When a surface Zn atom (bonded to 3 O, and to As of the adsorbate; 1.6 Å below the adsorbate-free surface's top heavy atom) beside intact adsorbed AsH3 on bare amorphous InGaZnO4 (coverage 0.86 per nm²) is calculated with r2SCAN+rVV10 (remark: one small patch, and a learned potential made the glass), the shortest bond length Zn-O is 1.90 Å, the longest bond length Zn-O is 2.03 Å and the bond length Zn-As (to the adsorbate) is 2.49 Å.
We ran r²SCAN on a Ga atom (bonded to 4 O; 2.54 Å from the defect) at interstitial H (charge +1; as a hydroxyl; nearest metals Zn at 2.2 Å, Ga at 2.5 Å, In at 2.7 Å, In at 2.7 Å and In at 2.7 Å) in amorphous mixed oxide of indium, gallium and zinc in the atomic proportions 5:1:3 (remark: not checked against measurements; a learned potential made the glass; the structure isn't a minimum in HSE06; without the cell's charged background, about 0.2 eV higher per unit of positive charge; with the core hole its sign may differ) and found that its initial-state Ga 1s binding-energy shift (relative to its element's mean in the defect-free film) is 0.17 eV and its initial-state Ga 1s binding-energy shift (relative to the same atom without the defect) is 0.08 eV.
When a N-on-O substitution complexed with a missing La atom in rhombohedral lanthanum aluminate in R-3c (charge +2, C1 symmetry, local vibrational mode: the 3rd highest of 3 found about its light atoms) is calculated with RPBE at r2SCAN's lattice (remark: its lab check passed, but had no case like this; the structure may be metastable in r2SCAN; further local modes may be missing), the harmonic wavenumber is 855 cm-1.
When the Σ41 (443)[1-10] symmetric tilt grain boundary in CsCl-type IrAl is calculated with LAK + Landauer transport (remark: the same calculation in r2SCAN missed its lab check on pure metals' clean boundaries; may depend on the cell's size; may not be converged), the specific resistance is 10.3 fΩ m², the mean electron reflection probability is 74.5 % and the Landauer conductance per area is 0.07201 ×10¹⁵ S/m².
We ran LAK + Landauer transport on Cl solute at an asymmetric Σ75 (3 -4 0)/(2 -11 10) boundary (θ = 52.2°) in BCC W (lowest-energy configuration found, 2.66 solute atoms/nm²) (remark: the same calculation in r2SCAN missed its lab check on pure metals' clean boundaries; the solute changed the boundary's structure; may not be converged) and found that its specific resistance added to the clean boundary's is -0.021 fΩ m², its specific resistance is 1.98 fΩ m², its mean electron reflection probability (incident from the (3 -4 0) grain) is 58.6 %, its mean electron reflection probability (incident from the (2 -11 10) grain) is 58.3 % and its Landauer conductance per area is 0.2945 ×10¹⁵ S/m².
We ran ωB97M-V/SMD//B3LYP-D4 on the aqueous cleavage of the Si-O bond of SiF3-OSO2OH (a cluster model of SiO2 in sulfuric acid) by HF (1 M etchant, 3 more waters treated explicitly, associative channel) (remark: this method missed its lab check) and found that its Gibbs energy of the reactant complex relative to the separated reactants (25 °C) is -37.0 kJ/mol, its Gibbs energy of the first transition state relative to the separated reactants (Si-F forms and 2 H transfers, 25 °C) is -17.7 kJ/mol, its Gibbs energy of the intermediate relative to the separated reactants (adduct, 25 °C) is -55.5 kJ/mol and its Gibbs energy of the product complex relative to the separated reactants (25 °C) is -54.2 kJ/mol.
We ran PBE0-D3(BJ) on the gas-phase reaction Sb(vinyl)3 → Sb(vinyl)2 + vinyl and found that its Sb-C distance to the leaving ligand in the reactant is 2.140 Å, its total Wiberg-Mayer bond order to the leaving ligand is 0.91, its relaxed force constant of the bond that breaks is 214 N/m, its Bader charge on the leaving ligand in the reactant is -0.40 e and its electronic dissociation energy to unrelaxed fragments is 297 kJ/mol.
When a C atom (bonded to 2 H, C and S) of intact adsorbed EtSH on amorphous Al2O3 with 7.2 OH groups/nm² (0.90 nm⁻² coverage) is calculated with PBEsol ΔSCF on r2SCAN+rVV10 geometries (remark: its lab check passed, but had no case like this; one small patch, and a learned potential made the glass; the surface is metastable, as it has a lower form), the core-level C 1s binding energy (from the vacuum level of the adsorbate-free surface, calibrated to one measured line) is 291.21 eV.
When the reaction O(surface) + 2 HBr(g) → 2 Br(surface) + H2O(g) on initially bare m-ZrO2(-111) after substitution of 6.8 O/nm² by 2 Br per O removed (cell area 1.33 nm²) is calculated with RPBE//r2SCAN+rVV10 (remark: not checked against measurements; a rebuilt layer, which a real surface needn't reach), the mean reaction energy (from zero up to this coverage) is -0.11 eV and the mean reaction energy (from 5.3 per nm² up to this coverage) is 0.17 eV.
We ran LAK on r2SCAN geometries on an O atom (bonded to 3 Ga; 3.71 Å from the defect) at an O vacancy (charge +2; the missing O was bonded to 3 Ga; nearest metals Ga at 2.4 Å, Ga at 2.5 Å, Ga at 2.6 Å, Ga at 3.5 Å and Ga at 3.5 Å) in amorphous Ga2O3 (remark: such values missed their lab check; a learned potential made the glass; includes a lasting rearrangement of the glass) and found that its quadrupole coupling C_Q of ¹⁷O is 4.18 MHz.
We ran r2SCAN with HSE06 band edges + a polaron self-interaction correction on an In-on-Zr substitution in zirconium silicate in I4_1/amd (remark: the host's gap may be too narrow; this method missed its lab check) and found that its transition level above valence band (0/-1) is 0.89 eV and its transition level below conduction band (0/-1) is 5.56 eV.
When the etch step (*Si)Ge(OH)3 + HF(g) + H2O(g) → *SiH + GeF(OH)3(g) + H2O(g) (HF breaking the last Ge-Si back bond, with H2O as the proton's relay) on H-terminated Si(111) with one H per top-layer Si atom (cell area 1.15 nm²) is calculated with r2SCAN+rVV10, the zero-point correction to the activation barrier (from the adsorbed state) is -0.13 eV, the zero-point correction to the transition-state energy (relative to the separated reactants) is 0.08 eV, the zero-point correction to the co-adsorption energy of both molecules before reaction is 0.21 eV and the zero-point correction to the reaction energy (from the separated reactants to the separated products) is -0.01 eV.
We ran r2SCAN-D4//ωB97X-D3(BJ) on the gas-phase dissociation SiEtCl → SiEt + Cl (remark: not checked against measurements) and found that its bond dissociation energy at 0 K is 4.51 eV.
When interstitial C at the coincidence interface of Al-terminated θ-CuAl2(001) with TiN(001) (1 solute per 0.72 nm², 1:4 surface unit cell match, twist angle 0°, TiN strain 0.3% and 0.3%) is calculated with r²SCAN (remark: this method missed its lab check; an idealized interface, with no sites tried inside the TiN), the Rice-Wang change in the work of separation per solute atom (negative if embrittling) (solute on the TiN fracture surface) is 0.89 eV and the change in the work of separation per area (solute on the TiN fracture surface) is 0.20 J/m².
When holes self-trapped as a peroxide in the +2 charge state in amorphous gallium zinc oxide (Ga:Zn atomic ratio 1:2) (within a few Å of an O atom contributing to the VBM, initially fourfold coordinated by Zn (1.89, 1.94, 1.96, 1.97 Å)) is calculated with DD-PBE0 (remark: a learned potential made the glass; not checked against measurements, and a related check on crystals missed; one site in one model), the transition level below conduction band (+2/0) is 2.98 eV and the transition level above valence band (+2/0) is 1.00 eV.
When the gas-phase reaction SeMeI → SeMe + I is calculated with CCSD(T)//PBE0-D3(BJ) (remark: spin-orbit coupling is treated only roughly), the bond dissociation enthalpy at 298 K is 170.5 kJ/mol.
We ran r²SCAN on a Si interstitial in 4H-silicon carbide (4H polytype, charge 0, Cs symmetry, local vibrational mode: the 4th highest of 4 found about its light atoms, mostly of atoms other than the defect's Si, in a phonon gap) (remark: further local modes may be missing) and found that its share of the mode's kinetic energy (on the defect's Si) is 0.02 and its share of the mode's kinetic energy (on a Si 2.55 Å from the defect's Si, the lower in share of 2 such) is 0.02.
When a free pair of neutral ruthenium and cadmium atoms (most stable electronic state found, E = 0 for the dissociated atoms) is calculated with scalar-relativistic ωB97M-V (remark: not checked against measurements), the interaction energy (0.8 Å apart) is 581.7 eV, the interaction energy (0.9 Å apart) is 352.6 eV, the interaction energy (1 Å apart) is 223.1 eV, the interaction energy (1.1 Å apart) is 145.4 eV, the interaction energy (1.2 Å apart) is 95.82 eV and the interaction energy (1.3 Å apart) is 63.13 eV.
When HfCl4 adsorbed on a full inhibitor layer of 1,2,4-triazole (bound by triazole + NH2* → C2H2N3* + NH3; 3.4 per nm²), less one molecule per cell, on non-crystalline Si3N4 with 4.3 surface NH2 and 4.3 surface NH per square nanometer (1.16 nm² periodic slab, gas held at 10 Pa) is calculated with transition-state theory on ωB97M-V//r2SCAN+rVV10 (remark: not checked against measurements; one patch of a glass that a learned potential made; the slab has a lower form; with estimated vibrations), the log10 of the equilibrium fractional coverage by the intact molecule, ignoring reactions (250 °C) is 0.0.
We ran scalar-relativistic PBE0 on a free pair of neutral oxygen and rhenium atoms (lowest electronic state found, head-on collision, vs. center-of-mass energy) (remark: not checked against measurements) and found that its distance of closest approach (at 300 eV) is 0.677 Å, its distance of closest approach (at 1000 eV) is 0.4799 Å and its distance of closest approach (at 3000 eV) is 0.3263 Å.
When C on Al's site in alpha-AlF3 in R-3c is calculated with DD-RSH-CAM, the distance from the C atom to its nearest neighbour, F (charge -2) is 1.22 Å, the displacement of the C atom from the lattice site (charge -2) is 1.65 Å, the distance from the C atom to its nearest neighbour, F (charge -3) is 1.32 Å and the displacement of the C atom from the lattice site (charge -3) is 1.84 Å.
We ran ωB97M-V//ωB97X-D3(BJ) on the gas-phase dissociative ionization e⁻ + TiF4(NMe3) → TiF4⁺ + NMe3 + 2 e⁻ (remark: not checked against measurements) and found that its thermochemical threshold energy at 0 K is 15.34 eV.
When free-standing 2H-WS2 monolayer with In at the W site is calculated with r2SCAN+rVV10, the most stable charge with Fermi level in mid gap is 0.00 e.
We ran RPBE//rev-vdW-DF2 on C-N bond scission in adsorbed CN to give C* + N* on Al/Ni-terminated NiAl(110) and found that its activation barrier from the adsorbed reactant is 1.99 eV.